{"compound": "CuAl2-type FeGe2", "system": "Au substituting for Ge, site fraction 1/16", "method": "HSE06", "remark": "doubtful", "total spin moment m_s of the cell [Bohr magnetons]": 16.14}
{"compound": "orthorhombic Ni5In", "space_group": "Cmmm", "method": "PET-OMat-S (machine-learned potential)", "formation energy per atom [eV per atom]": 0.0}
{"compound": "tetragonal PH4I", "space_group": "P4/nmm", "system": "Ge substituting for P, site fraction 1/8", "method": "DD-r²SCANH", "remark": "doubtful: the k-mesh, or the interpolation on it, may be too coarse", "calculated widest DOS gap near the Fermi level E_F [eV]": 5.183}
{"compound": "monoclinic Nb2WS5Se", "space_group": "Cm", "method": "vdW-DF", "mean density of states in a window of roughly ±0.2 eV centred on E_F [states/eV per atom]": 0.674}
{"compound": "wolframite-type MgMoO4", "system": "Ir substituting for Mg, site fraction 1/4", "method": "HSE06", "calculated energy gap between occupied and unoccupied states [eV]": 0.000}
{"compound": "tetragonal NpPd2Si2", "space_group": "I4/mmm", "system": "Zn substituting for Si, site fraction 1/10", "method": "PET-OMat-S (machine-learned potential)", "remark": "not the ground state", "energy of substitution [eV]": 1.0}
{"compound": "NbAu2Ag", "system": "(110) film, about 8 Å thick, with Zn for the outermost Ag", "method": "SOGGA", "work function φ [eV]": 4.5}
{"compound": "Ti4Ga5Sn", "space_group": "P4/m", "system": "(110) surface, 13.4 Å film", "method": "HSE06", "work function φ [eV]": 3.6}
{"compound": "CsYbS2", "space_group": "P63/mmc", "system": "Cl substituting for S, 1 in 16", "method": "PBEsol", "mean density of states in a window of roughly ±0.4 eV centred on E_F [states/eV per atom]": 3.366}
{"compound": "Cs2SrSn2S4", "space_group": "C2/m", "method": "HSE06", "V/N [Å3/atom]": 33}
{"compound": "Y4SeS2", "space_group": "R-3m", "system": "P substituting for S, 1 in 8", "method": "PET-OMat-S (machine-learned potential)", "energy of substitution [eV]": 0.6}
{"compound": "HfZrSi2O8", "space_group": "I-4m2", "method": "HSEsol", "photon energy at which the absorption coefficient reaches 10 μm⁻¹ [eV]": 7.001, "reflectance at 589 nm [%]": 9.191, "refractive index at 589 nm": 1.870, "extinction coefficient at 589 nm": 0.000, "refractive index at 193 nm": 2.234, "extinction coefficient at 193 nm": 0.000}